{"formula": "L12 NbRu3", "case": "Nb-site Ni, 1 out of 8", "xc": "DFT-HSE06", "density of states within about 0.4 eV of the Fermi level [states/eV per atom]": 0.801}
{"formula": "BaLaS2F", "sg": "P4/nmm", "xc": "HSEsol", "calculated smallest direct gap [eV]": 1.224}
{"formula": "Pb2FeBiO6(010)", "sg": "C2/m", "case": "5.7-Å-thick slab", "xc": "DFT (LDA)", "remark": "not the ground state", "electron affinity [eV]": 4.57}
{"formula": "stibioclaudetite (SbAsO3)", "sg": "P21/c", "xc": "DFT (LDA)", "calculated widest gap near the Fermi level [eV]": 3.329, "calculated gap between filled and empty levels [eV]": 3.329}
{"formula": "TaNbSnO6", "sg": "Cm", "xc": "DFT-r2SCAN", "mean electron mass [electron masses]": 1.02}
{"formula": "NbMo4SSe9", "sg": "Cm", "case": "2D form, number of layers: 1", "xc": "rVV10", "density of states within about 0.2 eV of the Fermi level [states/eV per atom]": 0.502}
{"formula": "La2Ir4AsP3", "sg": "P-4m2", "xc": "DFT-PBEsol", "density of states within about 0.4 eV of the Fermi level [states/eV per atom]": 0.456}
{"formula": "AuAlS2", "sg": "C2/c", "xc": "HSE12s", "calculated band gap [eV]": 1.60}
{"formula": "SrMg2Bi2(110)", "sg": "C2/m", "case": "9.0-Å-thick slab", "xc": "DFT-r2SCAN", "mean distance to the nearest neighbour [Å]": 2.970, "distance between the film's outermost nuclei [Å]": 7.662, "shortest distance between two atoms [Å]": 2.841}
{"formula": "Zn6S5Se", "sg": "C222", "case": "neutral native Zn interstitial, 24-atom supercell", "xc": "DD-RSH-CAM", "calculated widest gap near the Fermi level [eV]": 2.380, "calculated gap between filled and empty levels [eV]": 2.380}
{"formula": "IrPdSi", "sg": "F-43m", "case": "neutral Ir on the Si site, 48-atom supercell", "xc": "DFT-r2SCAN", "density of states within about 0.4 eV of the Fermi level [states/eV per atom]": 0.408}
{"formula": "Ba4SbTe2Cl", "sg": "I4/mmm", "xc": "DFT-PBEsol", "elastic constant C13 [GPa]": 8.15, "elastic constant C33 [GPa]": 60.63, "elastic constant C44 [GPa]": 10.32, "Poisson's ratio (Hill average)": 0.259, "longitudinal speed of sound in a polycrystal [km/s]": 3.212, "transverse speed of sound in a polycrystal [km/s]": 1.832}